1. Rb2GeW3O12 (P4332), ion: H, by: interstitial, directions: 3: a learned potential (on structures that it relaxed and DFT didn't) migration barrier for interstitial H in all three directions, by a learned potential 0.81 eV
2. K2InIO6 (Fm-3m, No. 225), ion: H, by: interstitial, directions: 3: a learned potential (on structures that it relaxed and DFT didn't) migration barrier for interstitial H in all three directions, by a learned potential 0.63 eV